DFT results

tetragonal Sr2PdPt4Sn3 intermetallic [P-4m2]
functional: r2SCAN meta-GGA
number of electrons in occupied 5p states per Sn atom: 2.9
DOS-weighted average of E − E_F over occupied Sn 5p states: -3.45 eV